## NbScC<sub>2</sub> (R-3m, No. 166), (10-10) facet, thickness t = 5.5 Å
SevenNet-l3i5 (machine-learned potential) results
surface energy: 3.2 J/m²

## PtS (P4<sub>2</sub>/mmc, No. 131), (101) facet, thickness t = 12.1 Å
DFT (PBE) results
remark: doubtful: it includes the strain energy of another functional's geometry
surface energy: 0.8 J/m²

## SnSb (P4/mmm, No. 123), (100) facet, thickness t = 9.3 Å
PW91 results
surface energy: 0.3 J/m²

## AlInBAs₃(112̄0) slab (P3m1, #156), t_film = 7.9 Å
DFT (PBE) results
surface energy: 0.3 J/m²

## InAlSc<sub>2</sub>N<sub>4</sub> (Cm, No. 8), (010) facet, thickness t = 6.3 Å
DFT (PBEsol) results
surface energy: 2.2 J/m²

## Ti<sub>2</sub>N<sub>2</sub>O (Cmc2<sub>1</sub>, No. 36), (110) facet, thickness t = 20.8 Å
PBE+U results
remark: doubtful: it includes the strain energy of another functional's geometry
surface energy: -0.1 J/m²

## AlGaSb<sub>2</sub> (Cm, No. 8), (010) facet, thickness t = 5.6 Å
r2SCAN meta-GGA results
remark: doubtful: it includes the strain energy of another functional's geometry
surface energy: 0.2 J/m²

## hcp Rh (P63/mmc), (0001) surface, 17.5 Å film
DFT (PBE) results
surface energy: 2.0 J/m²

## AlAuTe<sub>2</sub> (P3m1, No. 156), (11-20) facet, thickness t = 8.8 Å
DFT (PBEsol) results
surface energy: 0.0 J/m²

## Al<sub>9</sub>Rh<sub>2</sub> (P2<sub>1</sub>/c, No. 14), (001) facet, thickness t = 4.3 Å
DFT-LDA results
remark: doubtful: it includes the strain energy of another functional's geometry
surface energy: 1.9 J/m²

## MoSi<sub>2</sub>C<sub>3</sub> (Imm2, No. 44), (010) facet, thickness t = 19.2 Å
DFT (PBE) results
remark: doubtful: it includes the strain energy of another functional's geometry
surface energy: 1.6 J/m²

## PdPt2Co3O6 (C2/m), (010) surface, 8.4 Å film
DFT-LDA results
remark: doubtful: it includes the strain energy of another functional's geometry
surface energy: 2.2 J/m²

## PtCu<sub>3</sub> (Pm-3m, No. 221), (111) facet, thickness t = 4.2 Å
DFT (PBE) results
remark: doubtful: it includes the strain energy of another functional's geometry
surface energy: 1.4 J/m²

## Al<sub>2</sub>CuIr (P4/mmm, No. 123), (110) facet, thickness t = 6.3 Å
PET-MAD-S 1.6 (machine-learned potential) results
surface energy: 1.7 J/m²

## NbWMo (P3m1), (11-20) surface, 9.0 Å film
r2SCAN meta-GGA results
remark: doubtful: it includes the strain energy of another functional's geometry
surface energy: 2.9 J/m²

## GeSiO<sub>4</sub> (P2<sub>1</sub>, No. 4), (001) facet, thickness t = 21.4 Å
DFT (PBE) results
surface energy: 1.5 J/m²

## CuLaOSe (P4/nmm, No. 129), (100) facet, thickness t = 4.0 Å
DFT (PBE) results
remark: doubtful: it includes the strain energy of another functional's geometry
surface energy: 0.6 J/m²

## rutile HfO<sub>2</sub> (P4<sub>2</sub>/mnm, No. 136), (001) facet, thickness t = 4.9 Å
DFT (PBE) results
surface energy: 2.2 J/m²

## InAlSb2 (P3m1), (11-20) surface, 6.7 Å film
r²SCAN+D4 results
remark: doubtful: it includes the strain energy of another functional's geometry
surface energy: 0.6 J/m²

## Zn<sub>5</sub>S<sub>2</sub>SeTe<sub>2</sub> (Imm2, No. 44), (010) facet, thickness t = 8.2 Å
DFT (PBE) results
surface energy: 0.3 J/m²

## GaNiPdAs (Pmn2<sub>1</sub>, No. 31), (100) facet, thickness t = 7.0 Å
r2SCAN meta-GGA results
surface energy: 1.2 J/m²

## C49 TiSi<sub>2</sub>, (001) facet, thickness t = 8.8 Å
DFT-LDA results
surface energy: 1.9 J/m²

## BaSrF4 (R-3m), (11-20) surface, 6.4 Å film
DFT (PBE) results
surface energy: 0.5 J/m²

## AgGaNBr (R3m), (11-20) surface, 5.0 Å film
PET-OMat-S (machine-learned potential) results
surface energy: 0.4 J/m²

## Mg2HgZnTe4 (R3m), (11-20) surface, 9.1 Å film
RPBE results
remark: doubtful: it includes the strain energy of another functional's geometry
surface energy: 0.2 J/m²

## YCoO3 (R-3c), (11-20) surface, 10.6 Å film
MACE-MPA-0+D3(BJ) (machine-learned potential) results
surface energy: 1.2 J/m²

## Sn<sub>8</sub>CuAu (C222, No. 21), (010) facet, thickness t = 11.8 Å
PET-MAD-S 1.6 (machine-learned potential) results
surface energy: 0.4 J/m²

## AlGaN<sub>2</sub> (P3m1, No. 156), (11-20) facet, thickness t = 6.3 Å
DFT-LDA results
remark: doubtful: it includes the strain energy of another functional's geometry
surface energy: 2.2 J/m²

## Cu2Sb-type MnAlGe (P4/nmm), (100) surface, 3.8 Å film
DFT (PBEsol) results
surface energy: 1.6 J/m²

## zinc-blende BAs, (110) facet, thickness t = 8.5 Å
PET-OMAD-S+D3(BJ) (machine-learned potential) results
surface energy: 2.1 J/m²

## ScCoTe (F-43m), (110) surface, 6.4 Å film
DFT (PBEsol) results
remark: doubtful: it includes the strain energy of another functional's geometry
surface energy: 1.4 J/m²

## galena (PbS) (Fm-3m, No. 225), (110) facet, thickness t = 12.5 Å
SevenNet-l3i5 (machine-learned potential) results
surface energy: 0.2 J/m²